parallel heterobilayer of ZrSe2 on GaSe with AbbA BcA stacking, stacking written from the bottom layer up, anion sites capitalized, lattice mismatch fully accommodated by strain | r2SCAN+rVV10 (remark: not checked against measurements) | interlayer separation measured between the facing planes of atoms 3.185 Å | electrostatic potential offset between vacuum plateaus (top minus bottom) -84.6 mV | interlayer shear mode frequency in the rigid-layer approximation 14.6 cm^-1 | interlayer breathing mode of rigid layers 28.7 cm^-1 | interlayer charge transfer (electrons moved from the lower to the upper layer) 2.15 ×10¹² cm⁻²
SiH3SiH2* dissociation into SiH3* and SiH2* on Ni(111) | r2SCAN+rVV10//rev-vdW-DF2 (remark: not checked against measurements) | reaction energy E_rxn, non-interacting separate adsorbates -1.36 eV
Pca2_1 HfO2:(Gd,Ge) with 12.5% Gd and 6.25% Ge on the cation sublattice and 3.12% charge-compensating V_O on the O sublattice, zero external stress, one Hf26Gd4Ge2O62 SQS supercell, one domain, index 1 for the long axis and 3 for the polar axis, pointing along P relative to fluorite | HSE (remark: not checked against measurements) | piezoelectric modulus e33 -0.57 C/m2 | piezoelectric modulus e31 -0.49 C/m2 | piezoelectric modulus e32 -0.65 C/m2 | piezoelectric modulus e15 0.15 C/m2 | piezoelectric modulus e24 0.87 C/m2
oxygen vacancy defect in a monoclinic-phase HfO2(010) capacitor with top and bottom TiN(001) electrodes and 3.7 more oxygen atoms per nm², 2.0 Å from the outermost electrode layer at interface 1, site with 2 Hf + 1 Ti nearest neighbours, areal density 9.4×10¹³ cm⁻² | HSE (remark: one site in one model; only metastable here; includes a wider rearrangement of the stack; not checked against measurements) | E_f(E_F,electrode) relative to molecular O2 5.99 eV | ΔE for O scavenging from this site into an inner N site of the electrode, displaced N towards or into the interface (negative if favourable) 7.01 eV | O scavenging energy with this site's O substituting at an already empty N site in the electrode (negative = energy gain) 2.18 eV | energy change on moving this site's O atom to the closer interface (negative if energetically favorable) 3.83 eV
the reaction Ir(MeCp)(cod)(g) + 9/2 chd(g) → Ir(s) + 9/2 C6H6(g) + 7 C2H4(g), chd: 1,3-cyclohexadiene, cod: 1,5-cyclooctadiene | ωB97M(2) with measured sublimation enthalpies (remark: the same calculation in ωB97M-V missed its lab check) | ΔH(298 K) of reaction 1.74 eV
amorphous Ta2O5 surface bearing 4.7 OH groups per nm², reaction Mo(NMe2)4 → Mo(NMe2)3* + NMe2* (with one of the surface's OH2 pulled off it and onto the Mo in the product's settled form; Mo(NMe2)4 = tetrakis(dimethylamido)molybdenum), lateral cell area 1.27 nm², under 10 Pa of gas | transition-state theory on r2SCAN+rVV10 (remark: this method missed its lab check on sticking probabilities; an upper limit; crowded by its periodic images; from a constrained structure, not a true saddle; one patch of a glass that a learned potential made; the product can fall back, so it assumes a further step that takes 1 s; the slab has a lower form; with estimated vibrations) | log10 of the net rate per site in s⁻¹ at 150 °C, ignoring competing reactions 1.4 | log10 of the net rate per site in s⁻¹ at 250 °C, ignoring competing reactions -1.7 | log10 of the net rate per site in s⁻¹ at 350 °C, ignoring competing reactions -3.8 | log10 of the net rate per site in s⁻¹ at 450 °C, ignoring competing reactions -5.4
PH2_ad → PH_ad + H_ad on δ-Ni2Si (100) (Ni-terminated, axes b < a < c) | r2SCAN+rVV10//rev-vdW-DF2 (remark: the same calculation in rev-vdW-DF2 missed its lab check) | activation barrier relative to the adsorbed reactant 0.37 eV
S-doped GaN (P63mc, 2.08% of N sites substituted, 9.2×10²⁰ cm⁻³), neutral dopants in a periodic supercell, undoped r2SCAN lattice parameters, without SOC | HSE06 on r2SCAN geometries (remark: this method missed its lab check) | E_F − E_V 4.302 eV | optical band gap widening 1.271 eV | electron optical mass 0.403 mₑ | ω_p (unscreened) 1.77 eV
a free-standing (11-20) film of 10 cation layers cut from wurtzite (P63mc) GaN, at -2% biaxial strain, bare | r2SCAN+rVV10 (remark: not checked against measurements; the k-mesh can miss a band edge) | E_ea relative to the bulk conduction-band edge (mean of both sides) 3.55 eV
bare TiSi2 (001) substrate (C54 phase), C atom (bonded to 3 H and C; one of 2 alike) of intact adsorbed iPrOH, areal coverage of 0.64 per square nanometer | RPBE ΔSCF on r2SCAN+rVV10 geometries (remark: its lab check passed, but had no case like this; the thin slab distorts; the surface is metastable, as it has a lower form; the hole is probably overscreened in this small cell) | C 1s binding energy (referenced to the Fermi level, calibrated to one measured line) 286.12 eV
tetragonal vanadium trialuminide (Al3V) (I4/mmm), 0.2 at% V above stoichiometry, D0_22 (tI8) polymorph | RPBE + transition-state theory with r2SCAN vibrations (remark: the same calculation in r2SCAN missed its lab check on diffusion in compounds; uses lower magnetic states in which it wasn't relaxed; a lower path may exist) | activation energy for net-transport (non-tracer) diffusion of V along the c axis at 300 °C 2.31 eV | log10 of the mass-transport (non-tracer) diffusion coefficient of V along the c axis in cm²/s at 100 °C -34.6 | log10 of the mass-transport (non-tracer) diffusion coefficient of V along the c axis in cm²/s at 300 °C -23.7 | log10 of the mass-transport (non-tracer) diffusion coefficient of V along the c axis in cm²/s at 400 °C -20.7
low-density a-InGaZnO4 model with ρ = 5.24 g·cm⁻³, Ga atom (bonded to 5 O at 1.83 to 2.15 Å), defect-free, melt-quenched sample 7 | LAK on r2SCAN geometries (remark: such values missed their lab check; a learned potential made the glass) | ⁷¹Ga QCC (C_Q) -12.9 MHz
orthorhombic La2Al3Ge4 (Cmce), r2SCAN-optimized geometry with lattice parameters a < c < b | r2SCAN with spin–orbit coupling + Boltzmann transport with a constant mean free path (remark: not checked against measurements) | transverse ordinary magnetoresistance Δρ/ρ_0 (three-axis mean, B × mean free path = 100 T·nm) 3.0 % | transverse ordinary magnetoresistance Δρ/ρ_0 (three-axis mean, B × mean free path = 1000 T·nm) 63 % | orbital Δρ_∥/ρ_0 averaged over three axes at Bℓ = 100 T·nm 1.2 % | orbital Δρ_∥/ρ_0 averaged over three axes at Bℓ = 1000 T·nm 20 %
t-HfO2:Gd (P42/nmc) with 6.25% Gd on the cation sublattice and 1.56% charge-compensating V_O on the O sublattice, film constrained in plane to the (001) net of the polar phase, biaxially strained by -1%, own lowest-energy orientation, alloy modeled by one Hf30Gd2O63 SQS | r2SCAN+rVV10 (remark: not checked against measurements; the tetragonal cell is distorted, and is tetragonal only on average; the atoms moved further after the cell was relaxed, which leaves some stress) | mean electronic dielectric constant 4.71
bare Ru(0001) slab, C atom (bonded to 2 C and N, and to Ru of the surface; C-C 1.42 to 1.44 Å, C-N 1.42 Å, C-surface Ru 2.35 Å) of intact adsorbed benzotriazole, areal coverage of 0.99 per square nanometer | r2SCAN on r2SCAN+rVV10 geometries | Q_Bader of C (ground state) 0.23 e | Bader charge on C in the core-hole state, including the charge of the hole -0.84 e | adsorbate Bader electron gain in the core-hole state (overstates charge transfer) 0.94
SiCl3N(C(CH3)(NCH3))(CH3)* → SiCl2N(C(CH3)(NCH3))(CH3)* + Cl* on the Ru/Si-terminated (110) surface of CsCl-type RuSi | harmonic transition-state theory on optB88-vdW//rev-vdW-DF2 (remark: the same calculation in rev-vdW-DF2 missed its lab check on barriers; an adsorbed state has a lower form, perhaps behind a barrier; a lower, chelated state may have been missed) | log10 k_f(200 °C) in s⁻¹ 4.9 | log10 k_f(300 °C) in s⁻¹ 6.1 | log10 k_f(400 °C) in s⁻¹ 7.0